Calculated properties

Crystal, Case, Functional, Remark, Result
amorphous indium gallium zinc oxide with an atomic ratio of In:Ga:Zn = 10:1:1, "O atom (bonded to 2 In, 1 Ga and 1 Zn; 3.17 Å from the defect) at interstitial H (charge +1; as a hydroxyl; nearest metals Zn at 2.5 Å, In at 2.8 Å, In at 2.9 Å, In at 3.0 Å and In at 3.0 Å)", r²SCAN, such values missed their lab check; a learned potential made the glass; the structure isn't a minimum in HSE06; includes a lasting rearrangement of the glass, ¹⁷O QCC (C_Q) 2.73 MHz; quadrupole asymmetry parameter η 0.67
gaseous MoCl4(NEt2), name: tetrachloro(diethylamido)molybdenum, binary-encounter-Bethe (BEB) theory on G0W0 levels//ωB97X-D3(BJ), not checked against measurements, "σ_ion (total, electron impact, 10 eV) 0.0960 Å²; σ_ion (total, electron impact, 12 eV) 1.30 Å²; σ_ion (total, electron impact, 15 eV) 5.23 Å²; σ_ion (total, electron impact, 20 eV) 12.9 Å²; σ_ion (total, electron impact, 30 eV) 23.4 Å²; σ_ion (total, electron impact, 50 eV) 31.5 Å²"
aqueous-phase scission of the silicon–germanium bond in SiH(GeH3)(OH)-GeH3 (a molecular model for SiGe) by the NH2O⁻ ion, "3 further explicit waters, etchant at 1 mol/L, associative path", ωB97M-V/C-PCM//B3LYP-D4, this method missed its lab check, "reactant-complex free energy at 25 °C, referenced to the free reactants -32.7 kJ/mol; Gibbs free energy of the first transition state (Si-O bond formation and H transfer) relative to the separated reactants at 25 °C 5.2 kJ/mol; ΔG of the first intermediate (adduct) vs. separated reactants at 25 °C -25.0 kJ/mol; Gibbs energy of the Si–Ge cleavage transition state (TS2) at 25 °C measured from the reactants at infinite separation -23.0 kJ/mol; second-intermediate free energy referenced to the free reactants (bond broken, entering group bonded to the centre, 25 °C) -39.0 kJ/mol; free energy of the H-transfer transition state TS3 relative to the isolated reactants at 25 °C -27.2 kJ/mol"
amorphous indium gallium zinc oxide with an atomic ratio of In:Ga:Zn = 2:1:2, "O atom (of a hydroxyl; neighbours Ga at 1.96 Å (which has 5 O), In at 2.26 Å (6 O), In at 2.26 Å (6 O); H at 1.004 Å; 1.0 Å from the defect) at interstitial H (charge +1; as a hydroxyl; nearest metals Ga at 2.5 Å, Ga at 2.5 Å, Zn at 2.6 Å, In at 2.7 Å and In at 2.7 Å)", LAK with a full core hole on r2SCAN geometries, such values missed their lab check; a learned potential made the glass; includes a lasting rearrangement of the glass, oxygen K-edge absorption threshold shift ΔE relative to the same atom in the absence of the defect 2.31 eV; shift of the intensity-weighted mean energy of the O K-edge absorption vs. the same atom with the defect absent 1.21 eV
reaction Cu(P(CH3)3)Cp(g) + 1/6 (CH3)3CNH2(g) → Cu(s) + CpH(g) + P(CH3)3(g) + 1/6 CH3CCH(g) + 1/6 HCN(g), -, ωB97M(2) with measured sublimation enthalpies, the same calculation in ωB97M-V missed its lab check, reaction enthalpy at 298 K 1.07 eV
"an As dangling bond (backed by one As, one Ga and one In) with added SH near the interface of Al2O3 on As-terminated In0.5Ga0.5As(001)", "0.9 Å into the In0.5Ga0.5As from interface 1, the upper As-terminated (001) face of In0.5Ga0.5As against Al2O3", HSE, "one site in one model; the site was built around H, so may be tight; a lower structure may be missing; the passivant also bonds to other atoms; not checked against measurements", "binding energy (positive if bound) relative to a free SH radical, Fermi level at mid-gap of In0.5Ga0.5As 2.04 eV; binding energy of SH (positive for bound) referenced to the free SH radical, E_F at the conduction-band minimum of In0.5Ga0.5As 1.78 eV"
an O vacancy in amorphous In-Ga-Zn oxide (In:Ga:Zn = 3:1:1), 168-atom sample no. 7, HSE06 (relaxed in HSE06), a learned potential made the glass; not checked against measurements; the RPA puts such levels lower in energy, "E_c − E(+2/0), lowest-energy site for each charge state -0.47 eV"
"breaking of the Ga-P bond in a cluster model of GaP, Ga(OH)2(H2O)-PH2, on reaction with HF in the aqueous phase", "3 further explicit waters, etchant at 1 mol/L, direct path with no adduct", DLPNO-CCSD(T)/CBS//B3LYP-D4 plus ωB97M-V/SMD solvation, this method missed its lab check; includes the metal's uptake of water; the metal may hold too few waters, "reactant-complex free energy at 25 °C, referenced to the free reactants -2.6 kJ/mol; free energy of activation for step 1 (hydrogen transfer) relative to the separate reactants at 25 °C 48.4 kJ/mol; ΔG(separated reactants → intermediate) at 25 °C (bond intact, no new groups on the metal other than aqua ligands) 19.7 kJ/mol; Gibbs energy of the second transition state relative to the separated reactants (Ga-F forms, Ga-P breaks and H transfer, 25 °C) 42.3 kJ/mol; G(product complex) − G(separated reactants) at 25 °C -26.6 kJ/mol"